Calculated properties

compound  space group  method  enthalpy of formation [eV per atom]
Ru2MnGe  Fm-3m  optB88-vdW  -0.21
yellow-phase CsSnI3  Pnma  HSE06+D3  -1.06